Simulation summary

r2SCAN+rVV10 run on 4H-SiC(0001) with bilayer steps and an adsorbed H layer, reaction NH3(g) + H* → NH2* + H2(g) (exchange with a surface group; the two bonds swap partners) at a surface C atom at a step's edge, 2.62 nm² cell finished: length of the new N-C bond in the product = 1.50 Å